Calculated properties

r²SCAN+rVV10 run on thortveitite-type In2Si2O7 finished: mean electron effective mass = 0.39 electron masses